4H-SiC (initially P63mc, polymorph 1) was studied in PBEsol, where its energy relative to the P3m1 structure equals -0.33 meV/atom.